Calculated properties

calcium pyrophosphate (space group #12) was studied in r2SCAN meta-GGA, where its P 3p orbital occupancy per atom equals 1.1, its occupied P 3p band centre relative to the VBM equals -5.07 eV, its O 2p orbital occupancy per atom equals 5.1 and its occupied O 2p band centre relative to the VBM equals -2.58 eV. RuNb5Ti2 (space group #55) was studied in r2SCAN meta-GGA, where its L* value equals 82, its color coordinate a* equals -1, its b* coordinate in CIELAB colour space equals 3 and its chroma C* equals 3. K6IBr5 (space group #12) was studied in r2SCAN+rVV10, where its E above hull equals 5 meV atom⁻¹, its cohesive energy Ec equals 3.13 eV per atom, its density ρ equals 2.90 g/cm3 and its ΔEf with SOC equals -1.922 eV per atom. Within r2SCAN meta-GGA, Zr5CN4 (space group R-3m) is found to have a position of the reflectivity dip of 400 nm and a dip reflectivity R_dip of 11 %.